Calculated properties

[r2SCAN+rVV10] W₂Nb₂S₄TeSe₃ in Pm, No. 6 (remark: doubtful: the cell and its end members may not have kept one structure): ΔH_mix relative to WNbS₂Se₂ (R3m) and WNbS₂Te₂ (R3m) = 2.147 meV per atom
[LDA] WNbS₂TeSe in Pm, No. 6 (remark: doubtful: it includes the strain energy of another functional's geometry): ΔH_mix relative to WNbS₂Se₂ (R3m) and WNbS₂Te₂ (R3m) = -6.753 meV per atom